crystal & symmetry & case & method & energy quantum of the softest of the three localised oxygen vibrations with the host held fixed [meV] & O vibrational energy ħω (middle of three modes, frozen host lattice) [meV] & highest vibrational mode energy ħω of O (host atoms fixed) [meV] \\
\hline
VSi2 (vanadium disilicide) & P6_222 & O trapped at a vacancy of Si, 1 Si and 2 V around the oxygen atom & r2SCAN & 39 & 62 & 72 \\